Calculated properties

* HgS in P6₃/mmc: PET-MAD-S 1.6 (machine-learned potential) (remark: doubtful: it includes the strain energy of another functional's geometry) total-energy difference E − E_P3221 264.5 meV per atom